At the r²SCAN+rVV10 level, a free-standing HfO2 slab (parent phase: monoclinic P21/c, orientation: (111), cation layers: 5) (with 3 HCl taken up on each face per 49 Å² cell) (remark: not checked against measurements; sensitive to the arrangement of H) shows an average net cation charge from Bader analysis in cation layer 1, counted from the termination with the higher vacuum level of 2.63 e, an average net cation charge from Bader analysis in cation layer 2, counted from the termination with the higher vacuum level of 2.65 e, an average net cation charge from Bader analysis in cation layer 3, counted from the termination with the higher vacuum level of 2.65 e, an average net cation charge from Bader analysis in cation layer 4, counted from the termination with the higher vacuum level of 2.65 e and an average net cation charge from Bader analysis in cation layer 5, counted from the termination with the higher vacuum level of 2.63 e. According to r²SCAN+rVV10, a substrate-free Hf0.5Zr0.5O2 film with a thickness of 6 cation layers, cut parallel to the (100) plane of the polar Pca21 crystal (polar axis c, Hf and Zr in alternate planes, with 2 HCl taken up on each face per 26 Å² cell) (remark: not checked against measurements) has an average Bader charge per cation in cation layer 1 from the P+ surface of 2.63 e, an average Bader charge per cation in cation layer 2 from the P+ surface of 2.67 e, an average Bader charge per cation in cation layer 3 from the P+ surface of 2.67 e, an average Bader charge per cation in cation layer 4 from the P+ surface of 2.67 e, an average Bader charge per cation in cation layer 5 from the P+ surface of 2.67 e and an average Bader charge per cation in cation layer 6 from the P+ surface of 2.63 e. According to r²SCAN+rVV10, a free-standing (001) film of 3 cation layers cut from tetragonal (P42/nmc) ZrO2 (indexed on a 3.6 × 3.6 × 5.2 Å cell, bare) (remark: not checked against measurements) has an average Bader charge on the cations of cation plane 1, counting inwards from the surface (mean of the two sides) of 2.60 e and an average Bader charge on the cations of cation plane 2, counting inwards from the surface (mean of the two sides) of 2.66 e. At the r²SCAN+rVV10 level, a free-standing (100) film of 6 cation layers cut from β (C2/m) Ga2O3 (indexed on a 12.2 × 3.0 × 5.8 Å cell, at +2% biaxial strain, bare) (remark: not checked against measurements) shows an average Bader charge on the cations of cation plane 1, counting inwards from the surface (mean of the two sides) of 1.92 e, an average Bader charge on the cations of cation plane 2, counting inwards from the surface (mean of the two sides) of 1.96 e and an average Bader charge on the cations of cation plane 3, counting inwards from the surface (mean of the two sides) of 1.95 e. According to r²SCAN+rVV10, a free-standing (100) film of 7 cation layers cut from body-centred tetragonal (P42/mnm) GaN (indexed on a 5.5 × 5.5 × 3.2 Å cell, bare) (remark: not checked against measurements) has an average Bader charge on the cations of cation plane 1, counting inwards from the surface (mean of the two sides) of 1.60 e, an average Bader charge on the cations of cation plane 2, counting inwards from the surface (mean of the two sides) of 1.63 e, an average Bader charge on the cations of cation plane 3, counting inwards from the surface (mean of the two sides) of 1.63 e and an average Bader charge on the cations of cation plane 4, counting inwards from the surface (mean of the two sides) of 1.63 e.